First-principles data

r2SCAN run on 4H-SiC (P63mc), O-O pair (O_C–O_i), 4H host, defect of charge +2 at the C site having 4 Si atoms between 1.88 and 1.90 Å away finished: Bader charge of C (mean over 2 atoms 3.1 Å from the defect's centre) = -2.71 e, Bader charge of Si (one atom 3.2 Å from the defect's centre) = 2.76 e, Bader charge of Si (one atom 3.3 Å from the defect's centre) = 2.76 e, Bader charge of C (mean over 2 atoms 3.5 Å from the defect's centre, the lower in value of 2 sorts there) = -2.74 e, Bader charge of C (one atom 3.5 Å from the defect's centre, the higher in value of 2 sorts there) = -2.67 e, Bader charge of C (one atom 3.8 Å from the defect's centre) = -2.74 e
r²SCAN on r²SCAN+rVV10 geometries run on O-precovered Ru(0001) (0.25 ML, hcp sites, 2×2), C atom (bonded to N and 3 C) of intact adsorbed tBuNH2, θ = 0.99 nm⁻² finished: Bader charge of C (ground state) = 0.36 e
r²SCAN on r²SCAN+rVV10 geometries run on amorphous SiO2 with 4.1 OH per nm², C atom (in a molecule with no bond to the surface; bonded to 2 O and C) of intact adsorbed tBuCOOH, coverage 0.69 per nm² (remark: one small patch, and a learned potential made the glass; the surface is metastable, as it has a lower form) finished: Bader charge of C (ground state) = 1.57 e
r²SCAN on r²SCAN+rVV10 geometries run on bare Mo(110) slab, C atom (bonded to 3 H and Al) of intact adsorbed AlMe2(OiPr), θ = 0.89 nm⁻² (remark: at best metastable, as a reacted form is lower) finished: Bader charge of C (ground state) = -0.71 e, Bader charge of C (with the core hole, counting its charge) = -1.36 e, adsorbate's gain of Bader electrons with the core hole (which overstates the charge transfer) = 0.57
r²SCAN on r²SCAN+rVV10 geometries run on pristine α-Al2O3(0001), C atom (bonded to 2 C and F; one of 2 alike) of intact adsorbed hexafluorobutadiene, θ = 0.73 nm⁻² finished: Bader charge of C (ground state) = 0.32 e, Bader charge of C (with the core hole, counting its charge) = -0.55 e, adsorbate's gain of Bader electrons with the core hole (which overstates the charge transfer) = 0.24, range of the initial-state C 1s shifts over the like atoms (highest less lowest) = 0.12 eV
r²SCAN on r²SCAN+rVV10 geometries run on (2×2)-O_fcc/Ir(111) at θ_O = 0.25, C atom (bonded to 3 H and C) of intact adsorbed acetic acid, θ = 0.98 nm⁻² (remark: at best metastable, as a reacted form is lower) finished: Bader charge of C (ground state) = 0.00 e
r²SCAN on r²SCAN+rVV10 geometries run on pristine surface of amorphous InGaZnO4, C atom (in C4H10Ga; bonded to 3 H and C; one of 2 alike) of reacted GaEt3 (split into C4H10Ga (on O) and C2H5 (on Ga)), θ = 0.86 nm⁻² (remark: one small patch, and a learned potential made the glass; other products may be lower) finished: Bader charge of C (ground state) = -0.01 e, Bader charge of C (with the core hole, counting its charge) = -1.09 e, adsorbate's gain of Bader electrons with the core hole (which overstates the charge transfer) = 0.16, range of the initial-state C 1s shifts over the like atoms (highest less lowest) = 0.19 eV
r²SCAN on r²SCAN+rVV10 geometries run on hydroxylated monoclinic HfO2(-111) surface (2.3 terminal OH/nm², 2.3 bridging OH/nm²), C atom (in CH3O3S; bonded to 3 H and S) of reacted MeSO3H (split into CH3O3S (on Hf) and H (on O)), θ = 0.76 nm⁻² (remark: other products may be lower) finished: Bader charge of C (ground state) = -0.17 e, Bader charge of C (with the core hole, counting its charge) = -1.18 e, adsorbate's gain of Bader electrons with the core hole (which overstates the charge transfer) = 0.13
r²SCAN on r²SCAN+rVV10 geometries run on pristine RuAl(110), C atom (in C2H5O; bonded to 2 H, O and C) of reacted Si(OEt)4 (split into C6H15O3Si (on Al and Ru) and C2H5O (on Al and Ru)), θ = 1.00 nm⁻² (remark: other products may be lower) finished: Bader charge of C (ground state) = 0.52 e, Bader charge of C (with the core hole, counting its charge) = -0.59 e, adsorbate's gain of Bader electrons with the core hole (which overstates the charge transfer) = 0.53
r²SCAN on r²SCAN+rVV10 geometries run on bare W(110) slab, C atom (in C3H7Si; bonded to 2 H and 2 C) of reacted Si(nPr)Cl3 (split into C3H7Si (on W) and 3 × Cl (on W)), θ = 0.88 nm⁻² (remark: other products may be lower) finished: Bader charge of C (ground state) = 0.08 e